Calculated properties

We ran r²SCAN on Ga2 In3 N5 in R3m (remark: without LO-TO splitting) and found that its highest zone-center phonon is 704 cm⁻¹.